Simulation summary

| Crystal | Symmetry | Case | Functional | Adsorption energy of S by BEEF-vdW [eV] |
|---|---|---|---|---|
| eta2-CuAl(0 1 0) surface | - | - | BEEF-vdW, on RPBE's structures | -1.95 |
| tetragonal BaNi2As2 | I4/mmm | (001) surface, slab: large | BEEF-vdW, on RPBE's structures | -1.54 |
| monoclinic LiCu$_{6}$Al$_{3}$(0 1 0) surface | P2$_{1}$/m, no. 11 | slab: large | BEEF-vdW, on RPBE's structures | -1.56 |
| D0a TiCu$_{3}$(0 2 1) surface | - | - | BEEF-vdW, on RPBE's structures | -2.41 |
| Ba3Al2Si2 | Immm | (010) surface, slab: large | BEEF-vdW, on RPBE's structures | -3.11 |
| cubic Cu$_{9}$Al$_{4}$(1 1 0) surface | P$\bar{4}$3m, no. 215 | - | BEEF-vdW, on RPBE's structures | -1.75 |
| trigonal Ti$_{4}$VSi$_{3}$(11$\bar{2}$2) surface | P$\bar{3}$1m, no. 162 | slab: large | BEEF-vdW, on RPBE's structures | -3.97 |
| L12 PdCu$_{3}$(1 1 1) surface | Pm$\bar{3}$m, no. 221 | - | BEEF-vdW, on RPBE's structures | -1.26 |